Calculated properties

Zr₄TiAg (#123); GGA-PBEsol; heat of formation 0.0 eV/atom